We ran BLYP on the (010) surface of SrAg2GaSn (space group Imm2) (4.5 Å film) and found that its electronic DOS in a window of about ±0.2 eV centered on the Fermi energy is 0.546 states/eV per atom.
When a (101) slab of Rh4NiIn5 (space group P4/mmm, tetragonal) (9.2 Å film) is calculated with DFT-LDA, the electronic DOS in a window of about ±0.2 eV centered on the Fermi energy is 0.660 states/eV per atom.
When a (11-20) slab of Ru5Co3 (space group P3m1, trigonal) (4.0 Å film) is calculated with HSE06 hybrid DFT (remark: doubtful: the cells may be in different spin or electronic states, so their differences needn't come from the stated change), the electronic DOS in a window of about ±0.2 eV centered on the Fermi energy is 0.389 states/eV per atom, the spin polarisation in the vicinity of the Fermi level is 9.74 % and the maximum site-projected spin moment is 2.324 Bohr magnetons.
When a slab model of the (110) surface of Hf5RuRh4 (about 9 Å thick) is calculated with SOGGA, the electronic DOS in a window of about ±0.2 eV centered on the Fermi energy is 0.588 states/eV per atom.
We ran HSE06 hybrid DFT on a slab model of the (100) surface of CaZn2GaSi (about 8 Å thick (on the ordered crystal's own axes), with Sr for the outermost Ca) (remark: doubtful) and found that its electronic DOS in a window of about ±0.2 eV centered on the Fermi energy is 0.233 states/eV per atom.
We ran vdW-DF-cx on a slab model of the (110) surface of LaCu2 (about 13 Å thick, with Ag for the outermost Cu) and found that its electronic DOS in a window of about ±0.2 eV centered on the Fermi energy is 0.680 states/eV per atom.
When a slab model of the (001) surface of AuAg4 (about 10 Å thick ({100} on the underlying cubic axes)) is calculated with HSE12+SOC, the electronic DOS in a window of about ±0.2 eV centered on the Fermi energy is 0.215 states/eV per atom.
We ran rev-vdW-DF2 on a (10-10) slab of PdPtSb2 (space group P-3m1, trigonal) (14.3 Å film) and found that its electronic DOS in a window of about ±0.2 eV centered on the Fermi energy is 0.412 states/eV per atom.
When a (110) slab of Ti3NbRu4 (space group P4/mmm, tetragonal) (4.3 Å film) is calculated with r2SCAN+rVV10 (remark: doubtful), the electronic DOS in a window of about ±0.2 eV centered on the Fermi energy is 0.666 states/eV per atom.
When a (10-10) slab of Pd6Ge2Sb (space group P-62m, hexagonal) (12.3 Å film) is calculated with r2SCAN+SOC, the electronic DOS in a window of about ±0.2 eV centered on the Fermi energy is 0.237 states/eV per atom.
When SrScAs (space group P4/nmm) is calculated with r2SCAN+SOC, the electronic DOS in a window of about ±0.2 eV centered on the Fermi energy is 0.705 states/eV per atom.
When a (11-20) slab of Mg7Pd2Ag (space group P3m1, trigonal) (4.6 Å film) is calculated with HSE06 hybrid DFT (remark: doubtful), the electronic DOS in a window of about ±0.2 eV centered on the Fermi energy is 0.339 states/eV per atom.
When a (110) slab of W8Ru (space group I4/mmm, tetragonal) (13.3 Å film) is calculated with r2SCAN meta-GGA, the electronic DOS in a window of about ±0.2 eV centered on the Fermi energy is 0.835 states/eV per atom.
We ran DFT-LDA on a (010) slab of Sc6Ge2PTe3 (space group C2/m, monoclinic) (17.7 Å film) and found that its electronic DOS in a window of about ±0.2 eV centered on the Fermi energy is 0.415 states/eV per atom.
When a slab model of the (0001) surface of Co (about 10 Å thick, with Rh for the outermost Co) is calculated with DFT (PBEsol) (remark: doubtful), the electronic DOS in a window of about ±0.2 eV centered on the Fermi energy is 1.333 states/eV per atom.
We ran r2SCAN+SOC on SrAg2InGa (space group Imm2, orthorhombic) and found that its electronic DOS in a window of about ±0.2 eV centered on the Fermi energy is 0.424 states/eV per atom.
When a (100) slab of Hf2NiZnN (space group P4/nmm, tetragonal) (8.5 Å film) is calculated with r2SCAN+SOC, the electronic DOS in a window of about ±0.2 eV centered on the Fermi energy is 0.364 states/eV per atom.
When a (110) slab of PtNi2CuAl4 (space group P4mm, tetragonal) (10.3 Å film) is calculated with HSE06 hybrid DFT, the electronic DOS in a window of about ±0.2 eV centered on the Fermi energy is 0.279 states/eV per atom.
We ran DFT-LDA on TiNb4C4 (space group I4/m) and found that its electronic DOS in a window of about ±0.2 eV centered on the Fermi energy is 0.489 states/eV per atom.
When the (100) surface of Zr2InAl (space group I-4m2) (10.4 Å film) is calculated with r2SCAN+D3(BJ)-ATM, the electronic DOS in a window of about ±0.2 eV centered on the Fermi energy is 0.796 states/eV per atom.
We ran MS-PBEl on a (100) slab of TiMnSb (space group P4/nmm, tetragonal) (10.2 Å film) (remark: doubtful) and found that its electronic DOS in a window of about ±0.2 eV centered on the Fermi energy is 0.537 states/eV per atom, its spin polarisation in the vicinity of the Fermi level is -1.35 % and its maximum site-projected spin moment is 2.250 Bohr magnetons.
When a (11-20) slab of SrCaAu2Zn2 (space group P-3m1, trigonal) (4.5 Å film) is calculated with DFT-LDA, the electronic DOS in a window of about ±0.2 eV centered on the Fermi energy is 0.610 states/eV per atom.
We ran optPBE-vdW on a (100) slab of ZrPt7Si2 (space group I4/mmm, tetragonal) (7.9 Å film) and found that its electronic DOS in a window of about ±0.2 eV centered on the Fermi energy is 0.455 states/eV per atom.
We ran optB88-vdW on W6Ag (space group R-3, rhombohedral) and found that its electronic DOS in a window of about ±0.2 eV centered on the Fermi energy is 0.576 states/eV per atom.